Computed values

## ordered Ge₀.₄Si₀.₆ in No. 12, In replacing Ge (next to 1 Ge and 3 Si), substituted fraction x = 1/12
rev-vdW-DF2 results
remark: doubtful: it includes the strain energy of another functional's geometry
substitution energy: 1.0 eV

## monoclinic HNaO (010) in No. 11, film 10.1 angstroms in thickness
HSE06@PBE results
electron affinity: 1.3 eV

## LaNb₂O₁₄Y₅ in No. 12
DFT-PBEsol results
remark: doubtful: it includes the strain energy of another functional's geometry
energy of mixing from La3NbO7 and Y3NbO7 in the Cmcm structure: -17.37 meV/atom

## SnSi3 in P2/m, (100) surface, 17.1 Å film, hydrogen-capped
SCAN results
electron affinity: 3.9 eV

## MoSSe in No. 62, 2D sheet, 4 layers thick
r2SCAN+D3(BJ) results
electron affinity: 4.2 eV

## ordered Ge₀.₅Si₀.₅O₂ (010) in No. 65, film 12.3 angstroms in thickness
HSE06@PBE results
ionization potential: 9.1 eV

## AgBr₆Cs₂Y in No. 225, neutral interstitial H, 30 atoms per supercell
r2SCAN+rVV10 results
net spin moment of the cell: 1 μB
largest spin moment on one atom: 0.765 μB

## ZrVWC2 in R3m, (11-20) surface, 7.7 Å film
DFT-PBEsol results
mean distance to the nearest neighbour: 2.046 Å
distance between the film's outermost nuclei: 6.424 Å
shortest distance between two atoms: 1.927 Å

## S₃SeSnV in No. 11, 2D sheet, 1L
DFT-PBE results
density of states within about 0.2 eV of the Fermi level: 0.470 states/eV per atom
spin polarisation near the Fermi level: 57.64 %
largest spin moment on one atom: 1.034 μB

## AlAs₅Ga₂In₂ (112̄0) in No. 160, film 4.1 angstroms in thickness
AM05 results
electron affinity: 3.4 eV

## Ga2NP in P3m1, Si substituting for N (site 1 of 2), 1 in 8
DFT (LDA) results
remark: doubtful: it includes the strain energy of another functional's geometry
substitution energy: 2.1 eV

## BiInLiSb₇Te₁₄ in No. 6
DFT (LDA) results
formation energy: -0.2 eV/atom